Simulation summary

C5H5NSe3 (#2) by rVV10 → crystal density 2.801 g cm⁻³, mean NN distance 1.341 Å, lattice constant a 3.958 Å, b lattice parameter 6.737 Å, lattice parameter c 14.62 Å, first-shell ⟨d⟩ at the Se site 1.767 Å
Fe5Al4Ge (#123) by PBEsol → crystal density 6.648 g cm⁻³, mean NN distance 2.450 Å, lattice constant a 2.846 Å, lattice parameter c 14.18 Å, first-shell ⟨d⟩ at the Fe site 2.547 Å
V6WRu (#123) by r2SCAN → crystal density 9.049 g cm⁻³, mean NN distance 2.595 Å, lattice constant a 4.237 Å, lattice parameter c 6.035 Å, mean bond length between the W site and its 8 nearest neighbours 2.614 Å
Y2SiO5 (#62) by r2SCAN → crystal density 3.973 g cm⁻³, mean NN distance 1.823 Å, lattice constant a 8.824 Å, b lattice parameter 6.797 Å, lattice parameter c 7.969 Å, first-shell ⟨d⟩ at the Y site 2.240 Å [experiment: Y2SiO5 (C2/c): density 4.44 g/cm³ (single crystal, X-ray density, X-ray diffraction)]
LiAuBi2Se4 (#10) by r2SCAN → crystal density 7.904 g cm⁻³, mean NN distance 2.793 Å, lattice constant a 7.202 Å, b lattice parameter 4.079 Å, lattice parameter c 7.317 Å, conventional unit-cell parameter β 113.6 °
NiPdSi (P4/nmm) by r2SCAN → crystal density 8.497 g cm⁻³, mean NN distance 2.321 Å, lattice constant a 3.534 Å, lattice parameter c 6.046 Å, mean bond length between the Ni site and its 8 nearest neighbours 2.394 Å
Ti3W5 (#229) by r2SCAN → crystal density 13.96 g cm⁻³, mean NN distance 2.738 Å, lattice constant a 6.324 Å, mean bond length between the Ti site and its 8 nearest neighbours 2.738 Å
MgZnGa4O8 (#38) by r2SCAN → crystal density 6.224 g cm⁻³, mean NN distance 1.975 Å, lattice constant a 9.649 Å, b lattice parameter 2.879 Å, lattice parameter c 9.538 Å, mean bond length between the Ga site and its 6 nearest neighbours 2.003 Å
P2WO6 (#12) by r2SCAN → crystal density 4.310 g cm⁻³, mean NN distance 1.670 Å, lattice constant a 16.29 Å, b lattice parameter 3.691 Å, lattice parameter c 8.886 Å, conventional unit-cell parameter β 99.74 °
Ti3Pt4 (#139) by r2SCAN → crystal density 13.77 g cm⁻³, mean NN distance 2.632 Å, lattice constant a 3.347 Å, lattice parameter c 19.90 Å, mean bond length between the Pt site and its 14 nearest neighbours 2.945 Å
Sr3Sc4O9 (#146) by HSE06 → crystal density 4.430 g cm⁻³, mean NN distance 2.150 Å, lattice constant a 5.674 Å, lattice parameter c 23.66 Å, mean bond length between the Sc site and its 6 nearest neighbours 2.131 Å
KNa2P (#59) by HSE06 → crystal density 1.719 g cm⁻³, mean NN distance 3.061 Å, lattice constant a 4.925 Å, b lattice parameter 6.442 Å, lattice parameter c 7.067 Å, mean bond length between the K site and its 16 nearest neighbours 3.823 Å